Computed values

AlInN2 (space group P-4m2), on the lattice of ScInN2 / PBEsol (remark: without LO-TO splitting) / highest Γ-point phonon frequency 509 1/cm
IrPdSi2 (space group Pmc21) / PET-OMat-S (machine-learned potential) (remark: without LO-TO splitting) / highest Γ-point phonon frequency 411 1/cm